Calculated properties

r²SCAN run on C6H17BiN2O5 (P-1, triclinic) (remark: doubtful: it includes the strain energy of another functional's geometry) finished: ΔHf = -0.38 eV per atom